First-principles data

Al3 Co2 Mn1 (space group P4/mmm, No. 123) was studied in r2SCAN meta-GGA (remark: doubtful), where its D(E) averaged from about 0.2 eV below to about 0.2 eV above EF equals 0.387 states/eV per atom, its near-EF spin polarization equals -27.28 %, its G_VRH equals 101.2 GPa, its Young's modulus E in the Hill approximation equals 239.1 GPa, its c11 equals 202.0 GPa and its c12 equals 85.25 GPa.